First-principles data

We ran r2SCAN meta-GGA on trigonal AlGaBAs3 (space group P3m1) (-3% isotropic strain within the (0001) plane) and found that its lattice constant a is 3.694 Å, its lattice constant c is 9.580 Å, its density is 4.874 g/cm³, its mean distance to the nearest neighbour is 2.241 Å, its shortest distance from As to its first shell of neighbours is 2.080 Å and its longest distance from As to its first shell of neighbours is 2.437 Å. When rhombohedral La6MoO12 (lanthanum molybdenum oxide) (space group R-3) is calculated with GGA-PBEsol (remark: doubtful), the mean electron mass is 4.88 m_e. We ran r2SCAN meta-GGA on tetragonal ordered Cd0.5Zn0.5S (space group I-42d) and found that its lattice constant a is 5.661 Å, its lattice constant c is 11.12 Å, its density is 4.511 g/cm³, its mean distance to the nearest neighbour is 2.391 Å and its mean distance from Cd to its 4 nearest neighbours is 2.540 Å. When hexagonal RbAcTe2 (rubidium actinium telluride) (space group P6_3/mmc) is calculated with r2SCAN+D4, the static permittivity is 10.6.